compound	case	functional	remark	result
cyclo[CH(O)CH2CH2CHCHCH] adsorbed on Mo(110)	-	RPBE//rev-vdW-DF2	the same calculation in rev-vdW-DF2 missed its lab check	formation energy E_f with respect to gaseous H₂O, CH₄ and H₂ 6.17 eV
CHCCH on Rh(211)	-	r2SCAN+rVV10//rev-vdW-DF2	the same calculation in rev-vdW-DF2 missed its lab check; the slab's lower magnetic state isn't used	E_f (vs. CH₄(g), H₂(g)) 2.93 eV
HCOO adsorbed on Ru(0001) precovered with 9.8 CO per nm²	1.02 nm² cell	optB88-vdW//rev-vdW-DF2	the same calculation in rev-vdW-DF2 missed its lab check on clean surfaces	formation energy E_f with respect to gaseous H₂O, CH₄ and H₂ 0.71 eV; change in adsorbate binding energy from the clean surface (positive = weakened, negative = strengthened) 0.17 eV
fluorine interstitial in a-InGaZnO₄	site where it relaxes to a fluoride ion in charge state -1, F coordinated to two In atoms at 2.10 and 2.23 Å, EF at the CBM, relative to ½F₂	DD-PBE0	a learned potential made the glass; not checked against measurements; one site in one model	energy required to form the defect in charge state -1 -3.57 eV
OH on F-precovered Ir(111) (13.6 F/nm²)	in-plane cell area 1.03 nm²	optB88-vdW//rev-vdW-DF2	the same calculation in rev-vdW-DF2 missed its lab check on clean surfaces	E_f (vs. H₂O(g), H₂(g)) -0.22 eV; change in adsorbate binding energy from the clean surface (positive = weakened, negative = strengthened) -0.40 eV